First-principles data

Formula; Symmetry; System; Theory; Electron affinity χ [eV]
Sc2YN3; P2_1/m; (100) surface, 16.9 Å film; DFT (LDA); 3.00
CaSb2F12; C2; nanosheet, 1 layer; rVV10; 6.29